{"compound": "NpTe", "space_group": "Fm-3m", "method": "DFT-LDA", "E_form [eV per atom]": -0.16}
{"compound": "Ca3PdNi intermetallic", "space_group": "P2_1/m", "method": "DFT (r2SCAN)", "E_form [eV per atom]": -0.34}